DFT results

[PBEsol] (111)[1-10] STGB in C11b WSi2 (remark: not checked against measurements): interfacial energy of the grain boundary = 2.006 J/m²
[PBEsol on HSE06 geometries] m-ZrO2, substitutional aluminum on the zirconium site, charge 0, spin 1/2, about C1 symmetry, nucleus: Al with 6 O at 1.86 to 2.11 Å, part of the defect, 2.11 Å from the atom with the most spin (remark: a lower, rearranged state exists): ²⁷Al C_Q = 5.35 MHz, Voronoi spin population of the atom = -0.007 electrons
[HSE06 on r2SCAN geometries] SiC (space group P63mc), Ni on Si's site at the Si core of the basal 30° Shockley partial, 4H polytype, Burgers vector 1/3⟨1-100⟩, line along ⟨11-20⟩, glide plane (0001), core structure: glide set, with its core atoms paired along the line, one defect per 12.3 Å of line (remark: the same calculation in r2SCAN missed its lab check in Si): defect–dislocation binding energy at midgap E_F, q = 0 at the core and q = -1 in the bulk, positive for attraction = 1.59 eV, E_b to the dislocation (q = 0, E_b > 0 attractive) = 2.33 eV, E_b to the dislocation (q = -1, E_b > 0 attractive) = 1.54 eV
[scalar-relativistic ωB97M-V] free pair of neutral lithium and hafnium atoms, lowest-energy electronic solution found, vs. two non-interacting atoms (remark: not checked against measurements; lacks spin-orbit coupling, which matters here): E_int at R = 0.7 Å = 121.9 eV, E_int at R = 0.8 Å = 76.80 eV, E_int at R = 0.9 Å = 49.23 eV, E_int at R = 1 Å = 31.75 eV, E_int at R = 1.1 Å = 20.60 eV, E_int at R = 1.2 Å = 13.53 eV
[LAK on r2SCAN geometries] amorphous oxide of Ga and Zn in the atomic ratio 1:5, Zn atom (neighbours O at 1.96, 1.99 and 2.02 Å; H at 1.70 Å; nearest metal Zn at 2.80 Å; 1.7 Å from the defect) at interstitial H (charge -1; as H on metal; nearest metals Zn at 1.7 Å, Zn at 1.8 Å, Zn at 2.6 Å, Zn at 3.3 Å and Zn at 3.3 Å) (remark: such values missed their lab check; a learned potential made the glass; usually not the lowest form at this charge): zinc-67 quadrupolar coupling C_Q = -10.1 MHz, EFG asymmetry parameter η = 0.63
[r2SCAN+rVV10] AlN (000-1) surface, 2×2, Al adatoms, otherwise adsorbate-free, reaction Ga(CH3)3(g) → Ga(CH3)2* + CH3* (dissociative adsorption; Ga(CH3)2 goes to the N rest atom and CH3 to the Al adatom) at an adatom and the nearest rest atom (bare Al and bare N), 1.00 nm² surface cell: d(Ga–N) at the TS (bond formed) = 1.98 angstrom, d(C–Al) at the TS (bond formed) = 2.20 angstrom, TS bond length of the Ga–C bond that is cleaved = 2.17 angstrom, lower bound on ν_imag at the transition state = 141 cm-1
[B3LYP-D4/C-PCM] first transition state in the aqueous oxidation of the Si-Ge bond of SiH(SiH3)2-GeH3 (a cluster model of SiGe) by H2O2, 3 further explicit waters, etchant at 1 mol/L, multistep oxidation; at this point: Si-O forms and 2 H transfers: Si–Ge distance to the leaving group = 2.552 angstrom, magnitude of the imaginary frequency ν‡ = 488 cm-1, Si···O distance for the bond being formed = 1.971 angstrom, attack angle relative to the bond to the leaving group = 175 °
[HSE06] substitutional N at the O site in amorphous InGaZnO4, parent site O, CN = 3: Ga (1.89 Å), Zn (1.95 Å), In (2.12 Å) (remark: a learned potential made the glass; not checked against measurements, and a related check on crystals missed; a single hole may be bound too weakly; one site in one model; includes a lasting rearrangement of the glass): effective correlation energy U = 0.03 eV
[r2SCAN+rVV10] OH-covered monoclinic HfO2(-111) (2.3 terminal OH nm⁻², 2.3 bridging OH nm⁻², 2.3 H2O nm⁻²), band of the scissor of OH2 bonded to Hf (3 modes per cell), cell area 1.3 nm² (remark: such values missed their lab check in r2SCAN+rVV10): intensity-weighted band centre (harmonic) = 1665 cm-1, harmonic wavenumber ν̃ of the deuterated analogue (D instead of H) = 1212 cm-1
[r2SCAN+rVV10//rev-vdW-DF2] elementary step CH2NH* + * → CH2* + NH* on Al-terminated Al3Ta(110) (remark: the same calculation in rev-vdW-DF2 missed its lab check): E_a from the adsorbed reactant = 0.94 eV, E_TS relative to the gas-phase reactant = -0.74 eV
[r2SCAN+rVV10//rev-vdW-DF2] CH2CH adsorbed on Ir(111) with a precoverage of 7.8 CH nm⁻², surface cell area 1.03 nm² (remark: the same calculation in rev-vdW-DF2 missed its lab check on clean surfaces): formation energy w.r.t. CH4(g) + H2(g) = 1.82 eV
[r²SCAN] polar orthorhombic (Pca21) Hf0.75Zr0.25O2, stress-free, one quasi-random Hf24Zr8O64 cell (remark: not checked against measurements): Hill-averaged bulk modulus = 219 GPa, modulus of rigidity (Hill average) = 116 GPa